r2SCAN+rVV10 predicts that RbEuGaTe3 (space group No. 63) has an energy of formation of -1.18 eV per atom.